compound  space group  system  functional  D(E) averaged from about 0.2 eV below to about 0.2 eV above EF [states/eV per atom]  total energy per atom referenced to zero strain [meV per atom]  uniaxial stress σ (positive in tension) [GPa]
Mg4CuPdGe2  P-6m2  +2% uniaxial strain along [1-100], other dimensions held  DFT (PBEsol)  0.360  2.273  2.240